triclinic CoSb₂F₁₂ (#2) was studied in r²SCAN+U+rVV10, where its elastic modulus c44 equals 21.4 GPa, its elastic modulus c55 equals 22.5 GPa, its elastic modulus c66 equals 18.1 GPa, its elastic modulus c14 equals -5.5 GPa, its elastic modulus c15 equals -2.0 GPa and its elastic modulus c16 equals 1.1 GPa. rhombohedral BiAs₃ (#166) was studied in r²SCAN+rVV10, where its formation energy from the elements equals 0.01 eV per atom.